Calculated properties

1. Ga3 Ti5 (P63/mcm): r2SCAN+rVV10 theoretical band gap 0.00 eV